Q: What does PBE give for Mg3Ru2 (001) (space group P4_132, #213) (slab thickness = 3.4 Å) (remark: doubtful: it includes the strain energy of another functional's geometry)?
A: The E_surf is 1.5 J/m².